compound; space group; system; method; remark; activation energy for migration along [100] [eV]; Ea for diffusion ∥ a, including the formation energy, stoichiometric material at 300 °C [eV]; Em along c [eV]; c-axis diffusion activation energy Q, E_f + Em, stoichiometric composition at 300 °C [eV]
RhSi; Pnma; interstitial Rh; RPBE; "the same calculation in r2SCAN missed its lab check on diffusion in compounds; a lower path may exist"; 1.81; 4.83; 1.81; 4.83